First-principles data

surface-fluorinated rutile-type SnO2(110) with an areal F density of 9.3 nm⁻², reaction Sn* + 4 F* + 4 HI(g) → Sn vacancy + SnI4(g) + 4 HF(g) at a top Sn atom (originally bonded to 5 O and 1 F), 1.29 nm² slab cell by RPBE//r2SCAN+rVV10 (remark: r2SCAN+rVV10 missed its lab check on which materials etch; sensitive to the slab's thickness) -> overall reaction energy per atom removed 0.24 eV
an O vacancy with added H near the interface of amorphous HfO2 on amorphous Al2O3, 5.0 Å into the amorphous Al2O3 from interface 1 by HSE06 hybrid DFT (remark: one site in one model; the passivant doesn't stay bonded at the defect; this method missed its lab check) -> isotropic Al-27 hyperfine coupling of the atom with the most spin (charge state +2) 321.0 MHz
post-reaction complex for the gas-phase ligand metathesis WBr5 + AlH(CH3)2 → WHBr4 + Al(CH3)2Br, doublet state by r2SCAN-D4//ωB97X-D3(BJ) (remark: not checked against measurements; strong spin-orbit coupling is left out) -> enthalpy at 298 K relative to the separated reactants -166.0 kJ/mol
rocksalt MgO/ZnO (001) superlattice, (3/1) cation-plane superlattice, fully relaxed to zero stress, SG P4/mmm, pseudocubic setting a ≤ b, single-domain, 0 K, constant strain by r2SCAN+rVV10 with PBEsol's Born charges and ε∞ (remark: not checked against measurements; r2SCAN+rVV10 misses the rise in permittivity seen in real (Be,Mg)O films) -> permittivity between fields of ±1 MV/cm (normal to the layers) 11.5, polarization induced by 1 MV/cm (normal to the layers) 0.93 μC/cm², energy density stored at 1 MV/cm (normal to the layers) 0.47 J/cm³
Sb (single atom) / free-standing pristine 1L 1T-ZrS2 by RPBE on r2SCAN+rVV10 geometries (remark: not checked against measurements) -> barrier to pass through the sheet from its deepest site 2.57 eV
cubic indium monophosphide (space group F-43m, no. 216), P antisite on the In site neighboring a P antisite on the In site, charge +2, Cs symmetry, local vibrational mode: the 9th highest of 12 found about its light atoms, in a phonon gap by r2SCAN meta-GGA (remark: the defect has a further local mode, which wasn't calculated; further local modes may be missing; may depend on the cell's size and k-points) -> share of the mode's kinetic energy (on a P 2.29 Å from the defect's P, the higher in share of 2 such) 0.03, share of the mode's kinetic energy (on a P 2.29 Å from the defect's P, the lower in share of 2 such) 0.03, share of the mode's kinetic energy (on a P 2.28 Å from the defect's P) 0.02, angle of the motion from a ⟨110⟩ direction (for the defect's P with the longer distance to its nearest P) 2 degrees
HfZrO4 (space group Pc), F on O's site next to Ta on Hf's site, polar orthorhombic phase, Hf and Zr in alternate (001) planes, charge -2, on the O site with 2 Hf at 2.13 to 2.25 Å and 2 Zr at 2.13 to 2.26 Å by r2SCAN meta-GGA (remark: such values missed their lab check, which had only other elements) -> initial-state Zr 3d binding-energy shift from the perfect crystal (one atom 2.8 Å from the defect's centre) -0.21 eV, initial-state Zr 3d binding-energy shift from the perfect crystal (one atom 3.0 Å from the defect's centre) -0.14 eV, initial-state Zr 3d binding-energy shift from the perfect crystal (one atom 3.4 Å from the defect's centre) -1.02 eV, initial-state Zr 3d binding-energy shift from the perfect crystal (one atom 4.4 Å from the defect's centre) -0.87 eV
reaction Ru(acac)2(CO)2* → Ru(acac)2(CO)* + CO* on Al-terminated RuAl(100) precovered with 14.9 Al per nm², 1.61 nm² cell, acac: acetylacetonate by harmonic transition-state theory on RPBE//rev-vdW-DF2 (remark: the program warned about an electronic state; an adsorbed state may be short-lived; the layer is metastable; may be too fast, as any rise to the separated fragments isn't counted; the reactant is unbound in this method, so this means little) -> log10 of the forward rate constant in s⁻¹ (200 °C) 4.1, log10 of the forward rate constant in s⁻¹ (300 °C) 5.7, log10 of the forward rate constant in s⁻¹ (400 °C) 6.8
the reaction HfBr3* → HfBr2* + Br* on Si-terminated HfSi(210) (axes b < c < a) by RPBE//rev-vdW-DF2 (remark: this method puts whole depositions too far uphill) -> reaction energy (each species adsorbed separately) 0.38 eV
cubic ordered Ga0.75Al0.25P (space group P-43m, no. 215), Al-site Be, atomically ordered alloy by DD-RSH-CAM + a hydrogenic model with r2SCAN's band mass (remark: this method missed its lab check) -> transition level above valence band (0/-1) 0.08 eV, transition level below conduction band (0/-1) 2.30 eV
2H-aluminium nitride, Al-site Be neighboring Al-site Zn, charge -1, spin 1/2, about Cs symmetry, nucleus: Be with 4 N at 1.80 to 1.84 Å, part of the defect, 1.81 Å from the atom with the most spin by HSE06 hybrid DFT -> isotropic ⁹Be hyperfine coupling a 4.04 MHz, axial ⁹Be hyperfine coupling b (A∥ = a + 2b) -0.87 MHz, quadrupole coupling eQVzz/h of ⁹Be 0.32 MHz, field-gradient asymmetry η 0.51, net spin on the atom (in its Voronoi cell) -0.006 electrons, net s spin on the atom (in its PAW sphere) -0.003 electrons
WO3 in non-crystalline form, reaction W-O + NH3 → W-NH2 + H-O of one molecule with one W-O bond, at one 1.69 Å bond picked as typical, with the attacked W bonded to 6 O, and the leaving O to 1 W, in the product by r2SCAN+rVV10 (remark: a learned potential made the glass; its cells are open ones, with large voids; the attacked bond doesn't fully break) -> Bader charge of the attacked W 2.99 e, Bader charge of the leaving O -1.10 e, Bader charge of the molecule's N -1.21 e, Bader charge of the transferred H 0.67 e
amorphous In-Ga oxide (In:Ga = 1:2), Ga atom (bonded to 4 O; 3.22 Å from the defect) at an O vacancy holding one H (charge +1; as H on metal; the missing O was bonded to 1 In and 2 Ga; nearest metals Ga at 1.7 Å, In at 2.0 Å, Ga at 2.6 Å, Ga at 3.3 Å and In at 3.4 Å) by HSE06 on r2SCAN geometries (remark: such values missed their lab check; a learned potential made the glass) -> quadrupole coupling C_Q of ⁷¹Ga 11.6 MHz
c-elemental silicon, Sn on a lattice site neighboring a Cu interstitial defect, 0 charge state, S = 1/2, near-C2v symmetry by r2SCAN on HSE06 geometries (remark: probably depends on the cell's size) -> net spin on all the Cu atoms 0.10 electrons, net spin on all the Si atoms 0.89 electrons, net spin on all the Sn atoms 0.01 electrons
cubic platinum dialuminide (space group Fm-3m, no. 225), suspended (110)-oriented film, 0.21 nm in thickness,, 1 monolayer, 300 K, transport along [1-10] by r2SCAN meta-GGA (remark: not checked against measurements) -> ballistic conductance per width (Fermi level shifted by -0.2 eV) 2.73 G₀/nm, ballistic conductance per width (Fermi level shifted by -0.1 eV) 3.09 G₀/nm, ballistic conductance per width (Fermi level shifted by +0.1 eV) 3.74 G₀/nm, ballistic conductance per width (Fermi level shifted by +0.2 eV) 4.11 G₀/nm
monoclinic hafnium(IV) oxide, Hf-site Ti neighboring a Li interstitial defect, charge 0, spin 1/2, about C1 symmetry, nucleus: Ti with 7 O at 2.02 to 2.41 Å and 1 Li at 2.31 Å, part of the defect and with the most spin by DD-PBE0 on HSE06 geometries (remark: not checked against measurements) -> quadrupole coupling eQVzz/h of ⁴⁷Ti -54.9 MHz
tetragonal TiTaN2 (space group I4_1/amd, no. 141), Ti-site Fe, atomically ordered alloy by optB86b-vdW on r2SCAN geometries (remark: not checked against measurements) -> solution energy (against bulk Fe and bulk Ti) 3.60 eV
the aqueous cleavage of the In-N bond of In(OH)2(H2O)-NHIn(OH)2(H2O) (a cluster model of InN) by H3PO4, 3 further explicit waters, etchant at 1 mol/L, an alternative to the lowest path found, a path on which the metal first binds the new group by PBE0-D3(BJ)/SMD//B3LYP-D4 (remark: this method missed its lab check; the metal has fewer neighbors than in many solids, so may react far more easily than its film; the metal may hold too few waters; ωB97M-V's barriers on metals are below measured ones; forms with a further bridge, which can be much lower, were left out) -> Gibbs energy barrier at 25 °C (largest rise from the reactants or any minimum reached first) 72.6 kJ/mol
bare (0001) surface of α-Al2O3, C atom (bonded to 3 H and C; C-C 1.52 Å; one of 8 alike) of intact adsorbed Ta(NtBu)(NEt2)3, adsorption density 0.73 nm⁻² by HSE06 ΔSCF on r2SCAN+rVV10 geometries (remark: its lab check passed, but had no case like this; partly dissociated, with a bond stretched by over 18%) -> core-level C 1s binding energy (from the vacuum level of the adsorbate-free surface, calibrated to one measured line) 289.80 eV
reaction H2* → 2 H* on Si-terminated IrSi(011) (axes b < a < c) precovered with 7.6 Si per nm², slab cell with a surface area of 1.57 nm² by r2SCAN+rVV10//rev-vdW-DF2 (remark: the same calculation in rev-vdW-DF2 missed its lab check on clean surfaces' barriers) -> activation barrier from the adsorbed reactant 0.25 eV, reverse activation barrier from the separately adsorbed products 1.48 eV, energy of the transition state relative to the gas-phase reactant 0.17 eV
periclase (magnesium monoxide), O-site S, charge +1, spin 1/2, about D2h symmetry, nucleus: S with 6 Mg at 2.31 to 2.33 Å, part of the defect and with the most spin by r2SCAN on HSE06 geometries (remark: the isotropic part lacks core polarization) -> isotropic ³³S hyperfine coupling a 24.1 MHz, axial ³³S hyperfine coupling b (A∥ = a + 2b) 44.3 MHz
reaction Ru(CH3)Cp(CO)2* → Ru(CH2)Cp(CO)2* + H* on Ru(0001) precovered with 7.5 CO per nm², slab cell with a surface area of 1.59 nm² by rev-vdW-DF2 -> C-H distance in the transition state (breaking bond) 1.45 Å, magnitude of the transition state's imaginary frequency (rigid slab) 544 cm-1, net Bader charge on the adsorbate in the transition state -0.49 e, zero-point correction to the forward barrier -0.14 eV
MFM capacitor at V = 0 (film: Pca21 Hf0.5Zr0.5O2 (001), both electrodes: TiN (111) with N termination), 8 cation planes thick, ordered alloy, rock-salt TiN strained to fit the film, abrupt single-domain model, polarization counted from cubic fluorite, with 1/2 O removed for each outermost cation at its top interface, polarized away from the top interface, planes counted from the interface that the polarization points away from by r2SCAN+rVV10 (remark: not checked against measurements) -> out-of-plane polar cation-anion offset in cation plane 2 0.36 Å, out-of-plane polar cation-anion offset in cation plane 3 0.37 Å, out-of-plane polar cation-anion offset in cation plane 4 0.38 Å, out-of-plane polar cation-anion offset in cation plane 5 0.38 Å, out-of-plane polar cation-anion offset in cation plane 6 0.40 Å, out-of-plane polar cation-anion offset in cation plane 7 0.41 Å
amorphous InGaZnO4 with 6.9 OH per nm², band of the Ga-O stretch of OH bonded to Ga (one mode per cell) at the reacting site before the step O-H* + Si2Cl6 → O-Si(SiCl3)Cl2* + HCl (SiCl3 = trichlorosilyl), 1.2 nm² cell by DFT (PBEsol) (remark: not checked against measurements; one small patch, and a learned potential made the glass; rough, from few k-points) -> infrared intensity (per cell, summed over both in-plane directions) 71 km/mol
bimolecular oxidative-addition reaction between RhCl(CO)(g) and Cl2(g) producing RhCl3(CO)(g) by r2SCAN-D4//ωB97X-D3(BJ) (remark: the same calculation in ωB97M-V missed its lab check on activation energies; DFT didn't confirm the whole path; spin-contaminated; a lower saddle may exist; part of the path wasn't followed, so the barrier may be higher) -> transition-state enthalpy at 298 K (relative to the separated reactants, singlet path) -112.0 kJ/mol
the reactant complex of the gas-phase ligand exchange GaH2(CH3) + AlH3 → GaH3 + AlH2(CH3), singlet by PBE0-D3(BJ)//ωB97X-D3(BJ) (remark: not checked against measurements) -> enthalpy at 298 K relative to the separated reactants -134.8 kJ/mol
3C-SiC (space group F-43m), Fe on Si's site, 3C polytype, charge 0, spin 2, about C3v symmetry, nucleus: Si with 4 C at 1.86 to 1.89 Å, 3.09 Å from the atom with the most spin, mean of 6 alike by HSE06 hybrid DFT (remark: may be spin-contaminated; the isotropic part lacks core polarization) -> principal ²⁹Si hyperfine value (smallest in size) -4.54 MHz, principal ²⁹Si hyperfine value (middle in size) -4.83 MHz, principal ²⁹Si hyperfine value (largest in size) -7.03 MHz
rocksalt CaO with 8 Ca replaced by Be in a supercell of 16 formula units, P1, one SQS, σij = 0, pseudocubic frame with a ≤ b ≤ c by DFT-LDA (remark: the same calculation in PBEsol on the r2SCAN+rVV10 structure missed its lab check; the rock-salt cell is probably only metastable; the rock-salt cell is partly reconstructed) -> optical permittivity along a 3.30, optical permittivity along b 3.35, optical permittivity along c 3.34
interstitial H near the interface of SiO2 on relaxed Si0.75Ge0.25(001), 8.6 Å from interface 1 inside Si0.75Ge0.25, charge-dependent bonding: 2 Si at +1, 1 Si at -1 by HSE06 hybrid DFT (remark: one site in one model; its depth differs with its charge; this method missed its lab check) -> effective correlation energy U (charge 0) -0.47 eV
ferroelectric orthorhombic zirconium(IV) oxide, Zr-site K by HSE06 hybrid DFT (remark: the host's gap may be too narrow) -> transition level above valence band (+3/+1) 0.89 eV, transition level below conduction band (+3/+1) 4.64 eV, transition level above valence band (+1/-1) 1.18 eV, transition level below conduction band (+1/-1) 4.34 eV
zinc-blende gallium monoarsenide (space group F-43m, no. 216), Ga-site B neighboring Ga-site Cu, charge -2, atom: As with 1 B at 2.14 Å, 1 Cu at 2.38 Å and 2 Ga at 2.45 to 2.46 Å, 2.1 Å from the defect by PBEsol ΔSCF on r2SCAN geometries (remark: such values missed their lab check; one k-point can split like atoms by about 0.3 eV) -> core-level As 3d binding-energy shift (relative to the perfect crystal) -0.64 eV
Nb2O5 in non-crystalline form, reaction Nb-O + H2S → Nb-SH + H-O of one molecule with one Nb-O bond, single typical site: bond length 2.01 Å, Nb under attack with 5 O neighbors, departing O with 2 Nb neighbors and a bond angle of 141° by r2SCAN on r2SCAN+rVV10 geometries (remark: barely checked against measurements; a learned potential made the glass; probably about 0.2 eV too low, to judge by coupled cluster on molecules; the search is unsure in glasses with a metal; the attacked bond doesn't fully break) -> transition-state energy (relative to the free gas and the empty glass) 1.39 eV